Calculated properties

compound & symmetry & method & 400–700 nm absorption cross section per volume of a sphere in water in the small-particle limit [μm²/μm³] & 700–1350 nm absorption cross section per volume of a sphere in water in the small-particle limit [μm²/μm³] \\
\hline
Zn$_{5}$PdLa$_{6}$ & Cmmm, No. 65 & r²SCAN & 21 & 5.5 \\
Sn$_{4}$ZnAu$_{3}$Ca$_{2}$ & P$\bar{4}$m2, No. 115 & r²SCAN & 14 & 6.2 \\
ZnRh$_{4}$Zr$_{3}$ & R$\bar{3}$m, No. 166 & r²SCAN & 11 & 8.1 \\
CaIr2Si2 & I4/mmm & r²SCAN & 20 & 6.3 \\